Relaxed structures from a DFT study of these cases:
- the Ru-Cl pair (Ru on Mo's site and Cl on Mo's site) in Mo (Im-3m); 108-site supercell
- Ru on Mo's site in Mo (Im-3m); 108-site supercell
- Cl on Mo's site in Mo (Im-3m); 108-site supercell

They can include metastable forms, forms that only their symmetry keeps from distorting, and reference structures, such as a clean host or a free molecule. Many lattices were held, and may come from another functional. Learned potentials proposed many of the starting structures, and made any amorphous part.

A supercell with Ru in place of Mo and Cl in place of Mo (1 Cl, 106 Mo and 1 Ru atoms), relaxed in r2SCAN:
108
Lattice="0 -9.4647 -9.4647 9.4647 -9.4647 0 -9.4647 -9.4647 0" pbc="T T T"
Mo -3.148 -22.093 -9.456
Mo 3.148 -22.088 -9.461
Mo -6.314 -18.929 -9.464
Mo 6.323 -18.916 -9.451
Mo 9.463 -18.924 -9.461
Mo 0.003 -15.774 -9.463
Mo 3.159 -15.775 -9.463
Mo 1.533 -23.663 -7.886
Ru -1.599 -23.624 -7.925
Mo -4.729 -20.512 -7.885
Mo -1.583 -20.515 -7.892
Mo 1.578 -20.511 -7.89
Mo 4.732 -20.504 -7.884
Mo -7.895 -17.351 -7.894
Mo -4.729 -17.357 -7.894
Mo -1.578 -17.358 -7.886
Mo 1.577 -17.352 -7.889
Mo 4.734 -17.348 -7.886
Mo 7.885 -17.336 -7.901
Mo -4.734 -14.191 -7.894
Mo -1.577 -14.199 -7.885
Mo 1.586 -14.196 -7.888
Mo 4.753 -14.196 -7.888
Mo -1.583 -11.049 -7.892
Mo 1.581 -11.043 -7.892
Mo 3.149 -22.084 -6.312
Mo -0.024 -22.036 -6.306
Mo -3.154 -18.931 -6.31
Mo 0.003 -18.93 -6.31
Mo 3.156 -18.928 -6.31
Mo 6.312 -18.924 -6.311
Cl -9.084 -15.805 -6.279
Mo -6.23 -15.77 -6.314
Mo -3.152 -15.774 -6.31
Mo 0.003 -15.774 -6.31
Mo 3.164 -15.774 -6.31
Mo 6.312 -15.779 -6.305
Mo -3.154 -12.62 -6.309
Mo 0.003 -12.621 -6.31
Mo 3.159 -12.621 -6.309
Mo 6.308 -12.62 -6.295
Mo -0.028 -9.514 -6.312
Mo 3.153 -9.468 -6.31
Mo -1.58 -20.497 -4.732
Mo 1.582 -20.504 -4.728
Mo -4.731 -17.357 -4.728
Mo 1.578 -17.353 -4.732
Mo 4.728 -17.352 -4.732
Mo -1.579 -17.35 -4.735
Mo -7.895 -14.191 -4.733
Mo -4.729 -14.191 -4.727
Mo -1.578 -14.199 -4.727
Mo 1.577 -14.195 -4.732
Mo 4.734 -14.198 -4.737
Mo 7.885 -14.183 -4.748
Mo -1.582 -11.054 -4.729
Mo -4.733 -11.039 -4.737
Mo 1.582 -11.041 -4.729
Mo 4.729 -11.04 -4.733
Mo -1.586 -7.9 -4.72
Mo 1.567 -7.885 -4.735
Mo 0.004 -18.929 -3.155
Mo -3.154 -15.775 -3.153
Mo 0.003 -15.775 -3.154
Mo 3.156 -15.774 -3.156
Mo 6.312 -15.773 -3.16
Mo -6.314 -12.621 -3.155
Mo 0.004 -12.619 -3.153
Mo 6.323 -12.633 -3.168
Mo 9.463 -12.624 -3.16
Mo -3.143 -9.453 -3.167
Mo 0.001 -9.463 -3.157
Mo 3.154 -9.467 -3.153
Mo 3.153 -6.31 -3.152
Mo -3.16 -12.611 -3.144
Mo 3.165 -12.616 -3.149
Mo -6.298 -9.47 -3.149
Mo 6.306 -9.473 -3.146
Mo -0.028 -6.307 -3.106
Mo -1.58 -17.352 -1.587
Mo 1.582 -17.356 -1.58
Mo -4.729 -14.199 -1.572
Mo -1.583 -14.192 -1.569
Mo 1.578 -14.194 -1.573
Mo 4.732 -14.2 -1.58
Mo -7.895 -11.041 -1.578
Mo -4.736 -11.04 -1.58
Mo -1.578 -11.045 -1.575
Mo 1.572 -11.038 -1.582
Mo 4.729 -11.041 -1.578
Mo 7.887 -11.042 -1.578
Mo -4.733 -7.883 -1.581
Mo -1.582 -7.89 -1.565
Mo 1.582 -7.891 -1.579
Mo 4.729 -7.886 -1.58
Mo -1.583 -4.727 -1.571
Mo 1.581 -4.728 -1.577
Mo -0.024 -15.778 -0.049
Mo 3.149 -15.773 -0.001
Mo -6.297 -12.615 -0.004
Mo 0.014 -12.62 0
Mo 6.304 -12.611 -0.009
Mo -3.16 -9.476 -0.009
Mo 0.004 -9.467 0
Mo 3.165 -9.471 -0.004
Mo -3.154 -6.31 0
Mo 6.308 -6.325 0.001
Mo 0.004 -3.154 -0.001

A supercell with Ru in place of Mo and Cl in place of Mo (1 Cl, 106 Mo and 1 Ru atoms), relaxed in r2SCAN:
108
Lattice="0 -9.4647 -9.4647 9.4647 -9.4647 0 -9.4647 -9.4647 0" pbc="T T T"
Mo 0.024 -22.078 -9.455
Mo -0.003 -18.935 -9.461
Mo 6.321 -15.828 -9.453
Mo -3.138 -18.882 -9.448
Mo 3.085 -12.621 -9.446
Ru -1.543 -23.701 -7.853
Mo 1.563 -23.665 -7.884
Mo -4.733 -20.504 -7.885
Mo -1.565 -20.52 -7.875
Mo 1.582 -20.509 -7.886
Mo 4.734 -20.508 -7.885
Mo 1.579 -17.353 -7.888
Mo 4.733 -17.354 -7.885
Mo -7.889 -17.349 -7.888
Mo -4.734 -17.346 -7.883
Mo -1.572 -17.345 -7.881
Mo 7.894 -17.345 -7.881
Mo -4.739 -14.197 -7.887
Mo -1.578 -14.195 -7.888
Mo 1.575 -14.203 -7.881
Mo 4.767 -14.197 -7.895
Mo -1.578 -11.037 -7.888
Mo 1.568 -11.038 -7.882
Mo -0.006 -25.231 -6.316
Mo 0.001 -22.069 -6.309
Mo 3.152 -22.085 -6.311
Mo -6.298 -18.939 -6.32
Mo -3.152 -18.935 -6.313
Mo -0.012 -18.942 -6.321
Mo 3.146 -18.921 -6.306
Mo 6.308 -18.927 -6.31
Mo -6.321 -15.782 -6.306
Mo -3.157 -15.775 -6.31
Mo 0.008 -15.783 -6.302
Mo 3.168 -15.763 -6.32
Mo 6.297 -15.773 -6.31
Mo -3.156 -12.62 -6.312
Mo 0 -12.619 -6.309
Mo 3.163 -12.621 -6.313
Mo 6.319 -12.613 -6.286
Mo 0.008 -9.454 -6.302
Mo -1.576 -20.509 -4.727
Mo 1.581 -20.507 -4.729
Mo -4.726 -17.355 -4.733
Mo -1.578 -17.353 -4.731
Mo 1.58 -17.352 -4.73
Mo 4.736 -17.355 -4.729
Mo -7.892 -14.195 -4.737
Mo -4.738 -14.203 -4.734
Mo -1.571 -14.203 -4.735
Mo 1.579 -14.193 -4.73
Mo 4.735 -14.198 -4.737
Mo 7.891 -14.2 -4.746
Mo -4.738 -11.037 -4.732
Mo -1.572 -11.038 -4.742
Mo 1.58 -11.047 -4.73
Mo 4.73 -11.04 -4.729
Mo -1.578 -7.884 -4.734
Mo 1.581 -7.89 -4.729
Mo 0.003 -18.921 -3.164
Mo 3.153 -18.925 -3.157
Mo 3.146 -15.778 -3.164
Mo 6.307 -15.774 -3.159
Mo -6.311 -12.619 -3.156
Mo -3.136 -12.621 -3.225
Mo 3.154 -12.62 -3.156
Mo 6.308 -12.62 -3.16
Mo 9.463 -12.62 -3.158
Mo -3.156 -9.465 -3.152
Mo 3.145 -9.46 -3.165
Mo 6.307 -9.465 -3.156
Mo 0.004 -6.318 -3.166
Mo 3.154 -6.312 -3.156
Mo -3.154 -15.772 -3.148
Mo -0.011 -15.763 -3.142
Mo -0.003 -12.621 -3.147
Mo -0.01 -9.474 -3.144
Mo -1.575 -17.354 -1.577
Mo 1.581 -17.355 -1.574
Mo -4.728 -14.199 -1.573
Mo 1.572 -14.198 -1.575
Mo 4.732 -14.2 -1.578
Mo -4.724 -11.051 -1.569
Mo -7.887 -11.037 -1.583
Mo -1.575 -11.039 -1.579
Mo 1.581 -11.04 -1.58
Mo 4.731 -11.041 -1.579
Mo 7.889 -11.043 -1.576
Mo -4.737 -7.891 -1.582
Mo -1.574 -7.881 -1.579
Mo 1.577 -7.89 -1.571
Mo 4.727 -7.889 -1.583
Mo -1.577 -4.732 -1.584
Mo 1.576 -4.739 -1.583
Mo -1.585 -14.197 -1.542
Cl -3.363 -12.609 -0.208
Mo -0.001 -18.927 -0.002
Mo 0 -15.773 -0.013
Mo 3.151 -15.774 -0.003
Mo 3.15 -12.62 -0.002
Mo 6.308 -12.62 -0.001
Mo -6.307 -9.465 -0.001
Mo 3.154 -9.465 -0.003
Mo 6.308 -9.464 -0.002
Mo -3.156 -6.309 -0.002
Mo 0 -6.31 -0.002
Mo 3.161 -6.307 0.001
Mo -0.003 -3.155 -0.001

A supercell with Ru in place of Mo and Cl in place of Mo (1 Cl, 106 Mo and 1 Ru atoms), relaxed in r2SCAN:
108
Lattice="0 -9.4647 -9.4647 9.4647 -9.4647 0 -9.4647 -9.4647 0" pbc="T T T"
Mo -3.162 -22.097 -9.464
Mo 0.007 -22.097 -9.464
Mo 3.159 -22.08 -9.461
Mo -9.458 -18.925 -9.457
Mo -3.153 -18.937 -9.463
Mo -0.001 -18.937 -9.463
Mo 6.303 -18.925 -9.457
Mo -6.319 -15.778 -9.459
Mo -3.158 -15.776 -9.462
Mo 0.003 -15.776 -9.462
Mo 3.164 -15.778 -9.459
Mo 3.151 -12.615 -9.461
Mo 1.544 -23.662 -7.888
Mo -4.712 -20.526 -7.901
Mo -1.577 -20.54 -7.888
Mo 1.557 -20.526 -7.901
Mo 4.721 -20.5 -7.878
Mo -4.737 -17.363 -7.88
Mo -1.577 -17.364 -7.888
Mo 1.583 -17.363 -7.88
Mo -7.891 -17.344 -7.884
Mo 4.737 -17.344 -7.884
Mo 7.887 -17.321 -7.881
Mo -4.744 -14.2 -7.888
Mo -1.577 -14.199 -7.892
Mo 1.589 -14.2 -7.888
Mo 4.766 -14.198 -7.888
Mo -1.577 -11.031 -7.889
Mo 1.589 -11.035 -7.878
Ru -1.577 -23.627 -7.761
Mo 0.015 -22.072 -6.286
Mo 3.153 -22.084 -6.31
Mo -6.309 -18.927 -6.311
Mo -3.15 -18.931 -6.312
Mo -0.005 -18.931 -6.312
Mo 3.154 -18.927 -6.311
Mo -6.31 -15.765 -6.309
Mo -3.158 -15.776 -6.311
Mo 0.003 -15.776 -6.311
Mo 3.155 -15.765 -6.309
Mo 6.297 -15.791 -6.303
Mo -3.158 -12.615 -6.326
Mo 0.003 -12.615 -6.326
Mo 3.157 -12.619 -6.31
Mo 6.295 -12.607 -6.286
Mo -3.152 -9.465 -6.307
Mo -0.003 -9.465 -6.307
Mo 0.013 -6.327 -6.303
Mo -1.577 -14.171 -4.782
Mo -1.577 -20.512 -4.735
Mo 1.59 -20.495 -4.734
Mo 4.722 -17.366 -4.73
Mo -4.727 -17.342 -4.727
Mo -1.577 -17.346 -4.733
Mo 1.572 -17.342 -4.727
Mo -7.891 -14.201 -4.734
Mo -4.729 -14.195 -4.73
Mo 1.574 -14.195 -4.73
Mo 4.737 -14.201 -4.734
Mo 7.887 -14.2 -4.739
Mo -4.719 -11.053 -4.721
Mo 1.565 -11.053 -4.721
Mo -1.577 -11.043 -4.731
Mo 4.719 -11.031 -4.734
Mo -1.577 -7.884 -4.732
Mo 1.588 -7.901 -4.73
Mo 0.005 -18.934 -3.159
Mo -3.153 -15.767 -3.152
Mo -0.002 -15.767 -3.152
Mo 3.155 -15.777 -3.157
Mo -6.324 -12.615 -3.158
Mo -3.176 -12.608 -3.176
Mo 0.021 -12.608 -3.176
Mo 3.169 -12.615 -3.158
Mo 6.312 -12.619 -3.151
Mo -6.308 -9.464 -3.152
Mo -3.155 -9.46 -3.154
Mo 0 -9.46 -3.154
Mo 3.153 -9.464 -3.152
Mo 6.304 -9.469 -3.159
Mo -3.156 -6.309 -3.154
Mo 0.001 -6.309 -3.154
Mo 3.155 -6.313 -3.157
Mo -0.002 -3.154 -3.151
Mo -1.577 -17.428 -1.579
Mo 1.581 -17.35 -1.576
Mo -4.774 -14.171 -1.581
Mo 1.62 -14.171 -1.581
Mo 4.731 -14.2 -1.575
Mo -7.887 -11.042 -1.575
Mo -4.732 -11.039 -1.578
Mo -1.577 -11.047 -1.58
Mo 1.577 -11.039 -1.578
Mo 4.732 -11.042 -1.575
Mo 7.887 -11.042 -1.576
Mo -4.731 -7.888 -1.574
Mo -1.577 -7.896 -1.574
Mo 1.576 -7.888 -1.574
Mo 4.729 -7.885 -1.576
Mo -1.577 -4.735 -1.583
Mo 1.579 -4.736 -1.575
Cl -1.577 -14.531 -1.523
Mo -3.14 -15.763 -0.012
Mo -0.015 -15.763 -0.012
Mo 6.309 -12.617 -0.001
Mo -6.306 -9.464 -0.003
Mo 3.151 -9.464 -0.003
Mo 0.001 -3.152 -0.001

A supercell with Ru in place of Mo and Cl in place of Mo (1 Cl, 106 Mo and 1 Ru atoms), relaxed in r2SCAN:
108
Lattice="0 -9.4647 -9.4647 9.4647 -9.4647 0 -9.4647 -9.4647 0" pbc="T T T"
Mo 6.31 -18.93 -9.462
Mo 0 -15.777 -9.46
Mo -3.154 -12.618 -9.462
Ru -1.574 -23.663 -7.887
Mo 1.547 -23.659 -7.887
Cl -5.143 -20.512 -7.887
Mo -1.586 -20.535 -7.887
Mo 1.566 -20.511 -7.887
Mo 4.729 -20.508 -7.887
Mo -1.579 -17.366 -7.887
Mo 1.576 -17.353 -7.887
Mo -7.889 -17.345 -7.887
Mo -4.702 -17.305 -7.887
Mo 4.733 -17.349 -7.887
Mo 7.886 -17.325 -7.887
Mo -4.745 -14.195 -7.887
Mo -1.577 -14.197 -7.887
Mo 1.592 -14.199 -7.887
Mo 4.796 -14.241 -7.887
Mo -1.583 -11.034 -7.887
Mo 1.493 -11.042 -7.887
Mo 0.008 -22.076 -6.304
Mo -6.307 -18.926 -6.309
Mo -3.147 -18.913 -6.29
Mo 0.002 -18.933 -6.311
Mo 3.155 -18.929 -6.31
Mo 6.31 -18.93 -6.312
Mo -6.315 -15.773 -6.307
Mo -3.15 -15.759 -6.306
Mo 0 -15.777 -6.315
Mo 3.155 -15.773 -6.307
Mo 6.308 -15.796 -6.298
Mo -6.312 -12.621 -6.309
Mo -3.154 -12.618 -6.312
Mo -0.005 -12.626 -6.305
Mo 3.164 -12.621 -6.309
Mo 6.306 -12.631 -6.277
Mo -0.006 -9.458 -6.305
Mo 0.008 -6.317 -6.306
Mo 7.876 -14.184 -4.776
Mo -1.579 -20.511 -4.739
Mo 1.579 -20.504 -4.731
Mo -4.732 -17.355 -4.735
Mo -1.589 -17.365 -4.747
Mo 4.725 -17.354 -4.729
Mo 1.567 -17.347 -4.727
Mo -7.901 -14.203 -4.73
Mo -4.736 -14.197 -4.732
Mo -1.571 -14.207 -4.714
Mo 1.583 -14.197 -4.734
Mo 4.738 -14.193 -4.739
Mo -4.737 -11.041 -4.735
Mo -1.578 -11.043 -4.733
Mo 1.58 -11.042 -4.73
Mo 4.758 -11.038 -4.684
Mo -1.571 -7.876 -4.725
Mo 1.585 -7.89 -4.731
Mo -0.001 -22.081 -3.16
Mo -0.001 -18.933 -3.158
Mo 3.151 -18.926 -3.154
Mo -6.301 -15.774 -3.155
Mo -3.153 -15.774 -3.153
Mo 0.002 -15.774 -3.154
Mo 3.163 -15.774 -3.155
Mo -6.314 -12.624 -3.154
Mo -3.151 -12.623 -3.167
Mo -0.001 -12.617 -3.15
Mo 3.151 -12.624 -3.156
Mo -3.15 -9.461 -3.17
Mo -0.001 -9.468 -3.152
Mo 3.151 -9.461 -3.155
Mo -3.153 -6.309 -3.157
Mo 0.002 -6.309 -3.156
Mo 6.314 -12.623 -3.143
Mo 6.314 -9.461 -3.14
Mo 1.585 -17.355 -1.579
Mo -1.571 -17.34 -1.584
Mo -4.727 -14.193 -1.57
Mo 1.564 -14.203 -1.579
Mo 4.729 -14.197 -1.578
Mo -7.885 -11.042 -1.58
Mo -4.707 -11.038 -1.625
Mo -1.579 -11.047 -1.571
Mo 1.579 -11.039 -1.579
Mo 4.728 -11.041 -1.575
Mo 7.886 -11.043 -1.577
Mo -4.732 -7.89 -1.574
Mo -1.589 -7.9 -1.563
Mo 1.567 -7.883 -1.583
Mo 4.725 -7.89 -1.58
Mo -1.571 -4.743 -1.596
Mo 1.583 -4.732 -1.576
Mo -1.589 -14.184 -1.533
Mo -0.006 -18.923 -0.005
Mo 0.008 -15.781 -0.003
Mo 3.149 -15.773 -0.003
Mo -6.301 -12.621 -0.001
Mo -3.158 -12.631 -0.032
Mo 0.008 -12.611 -0.006
Mo 3.152 -12.621 -0.001
Mo -6.307 -9.461 0
Mo 0.002 -9.468 0.001
Mo 3.155 -9.464 0
Mo -3.147 -9.448 -0.02
Mo -3.15 -6.295 -0.003
Mo 3.155 -6.308 -0.003
Mo 6.308 -6.331 -0.012
Mo -0.005 -3.162 -0.005

A supercell with Ru in place of Mo and Cl in place of Mo (1 Cl, 106 Mo and 1 Ru atoms), relaxed in r2SCAN:
108
Lattice="0 -9.4647 -9.4647 9.4647 -9.4647 0 -9.4647 -9.4647 0" pbc="T T T"
Mo 3.148 -25.233 -9.458
Mo 3.148 -22.091 -9.458
Mo -3.155 -18.933 -9.46
Mo 6.31 -18.926 -9.46
Ru -1.623 -23.662 -7.887
Cl 1.889 -23.662 -7.887
Mo -4.728 -20.512 -7.887
Mo -1.578 -20.538 -7.887
Mo 1.55 -20.465 -7.887
Mo 4.728 -20.508 -7.887
Mo -7.915 -17.394 -7.887
Mo -4.737 -17.351 -7.887
Mo -1.577 -17.362 -7.887
Mo 1.58 -17.354 -7.887
Mo 4.737 -17.347 -7.887
Mo 7.886 -17.321 -7.887
Mo -4.636 -14.197 -7.887
Mo -1.569 -14.197 -7.887
Mo 1.587 -14.197 -7.887
Mo 4.751 -14.197 -7.887
Mo -1.577 -11.032 -7.887
Mo 1.58 -11.041 -7.887
Mo 0.002 -22.075 -6.3
Mo 3.148 -22.091 -6.316
Mo -3.155 -18.933 -6.314
Mo -0.005 -18.923 -6.306
Mo 3.158 -18.93 -6.306
Mo 6.31 -18.926 -6.314
Mo -6.316 -15.768 -6.316
Mo -3.148 -15.781 -6.303
Mo -0.002 -15.774 -6.31
Mo 3.155 -15.775 -6.309
Mo 6.298 -15.782 -6.302
Mo -3.148 -12.613 -6.303
Mo -0.002 -12.62 -6.31
Mo 3.155 -12.619 -6.309
Mo 6.298 -12.612 -6.302
Mo -0.005 -9.471 -6.306
Mo 3.158 -9.464 -6.306
Mo 0.002 -6.319 -6.3
Mo -1.565 -20.525 -4.751
Mo 7.886 -14.197 -4.763
Mo -1.565 -7.869 -4.751
Mo 1.577 -20.507 -4.733
Mo -1.583 -17.362 -4.722
Mo 1.581 -17.352 -4.732
Mo 4.739 -17.361 -4.724
Mo -4.738 -17.349 -4.735
Mo -7.915 -14.197 -4.69
Mo -4.737 -14.197 -4.733
Mo -1.577 -14.197 -4.722
Mo 1.58 -14.197 -4.731
Mo 4.737 -14.197 -4.737
Mo -4.738 -11.045 -4.735
Mo -1.583 -11.032 -4.722
Mo 1.581 -11.042 -4.732
Mo 4.739 -11.033 -4.724
Mo 1.577 -7.887 -4.733
Mo -0.001 -18.929 -3.155
Mo 3.147 -18.929 -3.155
Mo -3.155 -15.77 -3.151
Mo -0.005 -15.779 -3.162
Mo 3.158 -15.778 -3.154
Mo 6.31 -15.77 -3.158
Mo -6.307 -12.616 -3.156
Mo -3.155 -12.624 -3.151
Mo -0.005 -12.615 -3.162
Mo 3.158 -12.616 -3.154
Mo 6.31 -12.624 -3.158
Mo -3.157 -9.465 -3.155
Mo -0.001 -9.465 -3.155
Mo 3.147 -9.465 -3.155
Mo 6.308 -9.465 -3.155
Mo 3.158 -6.313 -3.156
Mo 9.46 -12.615 -3.148
Mo -0.005 -6.314 -3.148
Mo 1.577 -17.351 -1.577
Mo -1.565 -17.333 -1.559
Mo -4.728 -14.197 -1.572
Mo 1.55 -14.197 -1.619
Mo 4.728 -14.197 -1.577
Mo -1.565 -11.061 -1.559
Mo -7.884 -11.042 -1.578
Mo -4.726 -11.033 -1.586
Mo 1.577 -11.043 -1.577
Mo 4.727 -11.045 -1.575
Mo 7.881 -11.032 -1.587
Mo -4.738 -7.884 -1.575
Mo -1.583 -7.897 -1.587
Mo 1.581 -7.888 -1.578
Mo 4.739 -7.896 -1.586
Mo -1.577 -4.732 -1.588
Mo 1.58 -4.732 -1.579
Mo -1.578 -14.197 -1.546
Mo 0.002 -15.784 -0.009
Mo -6.31 -12.619 -0.001
Mo -3.166 -12.612 -0.008
Mo 0.002 -12.61 -0.009
Mo 6.317 -12.613 -0.006
Mo -6.307 -9.464 -0.004
Mo -0.005 -9.458 -0.004
Mo 3.158 -9.466 -0.004
Mo 9.46 -9.471 -0.004
Mo -3.148 -6.316 -0.006
Mo -0.002 -6.309 0.001
Mo 3.155 -6.311 -0.001
Mo 6.298 -6.317 -0.008
Mo -0.002 -3.155 0.001

A supercell with Ru in place of Mo and Cl in place of Mo (1 Cl, 106 Mo and 1 Ru atoms), relaxed in r2SCAN:
108
Lattice="0 -9.4647 -9.4647 9.4647 -9.4647 0 -9.4647 -9.4647 0" pbc="T T T"
Mo -6.31 -18.928 -9.461
Mo -0.003 -18.931 -9.464
Mo -6.312 -15.777 -9.462
Mo -0.003 -15.775 -9.464
Mo 0 -12.622 -9.459
Mo 1.551 -23.662 -7.887
Ru -1.569 -23.649 -7.887
Mo 4.704 -20.557 -7.887
Mo -4.724 -20.511 -7.887
Mo -1.577 -20.536 -7.887
Mo 1.575 -20.508 -7.887
Mo -4.728 -17.352 -7.887
Mo -1.57 -17.362 -7.887
Mo 1.583 -17.35 -7.887
Cl 5.129 -17.375 -7.887
Mo -7.887 -17.348 -7.887
Mo 7.968 -17.314 -7.887
Mo -4.737 -14.2 -7.887
Mo -1.575 -14.198 -7.887
Mo 1.589 -14.2 -7.887
Mo 4.734 -14.155 -7.887
Mo -1.581 -11.033 -7.887
Mo 1.577 -11.042 -7.887
Mo 0.009 -22.073 -6.305
Mo 3.148 -18.95 -6.292
Mo -6.31 -18.928 -6.313
Mo -3.154 -18.932 -6.309
Mo -0.003 -18.931 -6.311
Mo 6.303 -18.924 -6.31
Mo -6.312 -15.777 -6.313
Mo -3.154 -15.773 -6.31
Mo -0.003 -15.775 -6.311
Mo 3.15 -15.754 -6.289
Mo 6.295 -15.784 -6.29
Mo -6.316 -12.635 -6.307
Mo -3.15 -12.619 -6.307
Mo 0 -12.622 -6.315
Mo 3.154 -12.607 -6.306
Mo 6.305 -12.615 -6.298
Mo 0 -9.467 -6.305
Mo 0.011 -6.312 -6.296
Mo 7.881 -14.199 -4.766
Mo -1.566 -20.516 -4.73
Mo 1.591 -20.491 -4.742
Mo -4.729 -17.353 -4.735
Mo -1.576 -17.352 -4.734
Mo 1.579 -17.352 -4.734
Mo 4.701 -17.352 -4.683
Mo -7.896 -14.188 -4.726
Mo -4.727 -14.197 -4.732
Mo -1.565 -14.191 -4.718
Mo 1.589 -14.209 -4.746
Mo 4.736 -14.2 -4.738
Mo 1.573 -11.051 -4.724
Mo -4.733 -11.038 -4.735
Mo -1.581 -11.042 -4.733
Mo 4.735 -11.041 -4.729
Mo -1.581 -7.882 -4.733
Mo 1.58 -7.89 -4.731
Mo -0.001 -18.925 -3.157
Mo -6.314 -15.77 -3.171
Mo -3.151 -15.771 -3.155
Mo 0 -15.778 -3.155
Mo -6.311 -12.621 -3.154
Mo -3.163 -12.62 -3.153
Mo -0.002 -12.619 -3.155
Mo 3.154 -12.621 -3.155
Mo 6.302 -12.62 -3.156
Mo 9.463 -12.619 -3.155
Mo -3.15 -9.469 -3.155
Mo -0.001 -9.46 -3.153
Mo 3.151 -9.469 -3.169
Mo 6.315 -9.469 -3.154
Mo -3.151 -6.306 -3.155
Mo 0 -6.313 -3.154
Mo 3.15 -15.77 -3.139
Mo -6.314 -9.469 -3.141
Mo 1.58 -17.355 -1.579
Mo -1.581 -17.347 -1.576
Mo -4.729 -14.2 -1.571
Mo 1.569 -14.188 -1.584
Mo 4.738 -14.197 -1.577
Mo -7.892 -11.051 -1.586
Mo -1.566 -11.051 -1.58
Mo -4.73 -11.041 -1.58
Mo 1.591 -11.026 -1.568
Mo 4.732 -11.038 -1.575
Mo 7.884 -11.042 -1.577
Mo -4.729 -7.888 -1.575
Mo -1.576 -7.887 -1.576
Mo 1.579 -7.888 -1.575
Mo 4.701 -7.888 -1.627
Mo -1.565 -4.727 -1.592
Mo 1.589 -4.744 -1.564
Mo -1.584 -14.199 -1.544
Mo 0 -18.931 -0.005
Mo 0.011 -15.777 -0.014
Mo -6.311 -12.607 -0.003
Mo -3.16 -12.615 -0.012
Mo 0.009 -12.608 -0.005
Mo 3.149 -12.635 -0.003
Mo -3.154 -9.468 -0.001
Mo 3.148 -9.485 -0.018
Mo 6.303 -9.46 0
Mo -3.154 -6.308 0
Mo 3.15 -6.289 -0.021
Mo 6.295 -6.319 -0.02
Mo -3.15 -3.154 -0.003
